DFT results

Li3LuO3 (P21/m) | HSEsol | average volume per atom: 9.8 Å³ per atom
RbAu(IO3)4 (C2) | DFT-PBE | calculated density: 4.89 g/cc | energy above the convex hull of competing phases: -15 meV per atom | E_coh: 3.01 eV/atom
CaMnF5 (C2/c) | r2SCAN+U+rVV10 | E_form: -3.40 eV/atom
BiHgS2Cl (P21/m) | DFT (LDA) | E_form: -0.48 eV/atom